compound; space group; system; functional; remark; result
PdCd3; Pm-3m; Pt substituting for Pd, 1 in 8; RPBE; -; near-Fermi-level density of states (DOS, window half-width ≈ 0.4 eV) 0.311 states/eV per atom
intermetallic PdAu; R-3m; Ag_{Au} center, under +0.8% of biaxial strain in the (0001) plane ({111} on the underlying cubic axes), 1 in 16; DFT (PBEsol); doubtful; near-Fermi-level density of states (DOS, window half-width ≈ 0.4 eV) 0.655 states/eV per atom
PuNi3-type ThFe3; R-3m; -; r2SCAN meta-GGA; -; "near-Fermi-level density of states (DOS, window half-width ≈ 0.4 eV) 0.882 states/eV per atom; spin polarisation of the electronic states near the Fermi level -39.45 %; maximum local spin moment 2.745 μB"
HfTa2C3; P-3m1; B substituting for C (next to 3 Hf and 3 Ta), 1 in 12; DFT (PBE); -; near-Fermi-level density of states (DOS, window half-width ≈ 0.4 eV) 0.271 states/eV per atom
tungsten vanadium sulfide WVS4; P-6m2; P_{S} center (next to 3 W), 1 in 16; PBE+D3(BJ); -; "near-Fermi-level density of states (DOS, window half-width ≈ 0.4 eV) 0.408 states/eV per atom; spin polarisation of the electronic states near the Fermi level -19.28 %; net spin magnetisation per cell 3.026 μB; maximum local spin moment 0.726 μB"
B2 AlCo; Pm-3m; -; DFT (PBEsol); -; near-Fermi-level density of states (DOS, window half-width ≈ 0.4 eV) 0.452 states/eV per atom
tantalum niobium silicide Ta2NbSi6; C222; -; r2SCAN+rVV10; -; near-Fermi-level density of states (DOS, window half-width ≈ 0.4 eV) 0.297 states/eV per atom
Li2PdIn; F-43m; Ga substituting for In, 1 in 8; DFT (PBEsol); -; near-Fermi-level density of states (DOS, window half-width ≈ 0.4 eV) 0.372 states/eV per atom
intermetallic RuAl; P4/mmm; under +3% of biaxial strain in the (001) plane; DFT (PBEsol); -; near-Fermi-level density of states (DOS, window half-width ≈ 0.4 eV) 0.759 states/eV per atom
Ni2PS2Sb; P21; -; DFT (PBE); -; near-Fermi-level density of states (DOS, window half-width ≈ 0.4 eV) 0.499 states/eV per atom
cobalt nickel silicide CoNi3Si8; Pm-3m; neutral Ni_{i} center, 24-atom cell; DFT (PBE); -; near-Fermi-level density of states (DOS, window half-width ≈ 0.4 eV) 0.235 states/eV per atom
S3TeZr2; P3m1; -; optB88-vdW; doubtful; near-Fermi-level density of states (DOS, window half-width ≈ 0.4 eV) 0.207 states/eV per atom